Computed values

compound	space group	system	method	result
UCaLiF8	I-4	calculated at 300 K	r2SCAN+U	lattice thermal conductivity within one 100 nm grain (a) 1.5 W/(m K); lattice thermal conductivity within one 100 nm grain (b) 1.5 W/(m K); lattice thermal conductivity within one 100 nm grain (c) 1.4 W/(m K)
AlAsS$_{3}$	C2/m	-	r2SCAN+rVV10	mean phonon frequency (Al) 312 cm-1; mean phonon frequency (As) 160 cm-1; mean phonon frequency (S) 248 cm-1
ZrTiN	Pmmn	-	r2SCAN meta-GGA	superconducting gap 0.50 meV; gap spread 73 %; London penetration depth 64 nm; coherence length 100 nm; Sommerfeld coefficient with phonon enhancement 6.6 mJ/(K² mol of formula units); states of both spins at Fermi level 0.59 per eV per atom
RhAuZn$_{2}$	P4/mmm	-	PBEsol + spin-orbit coupling	resistivity at 300 K (a) 8.8 μΩ cm; resistivity at 300 K (c) 6.8 μΩ cm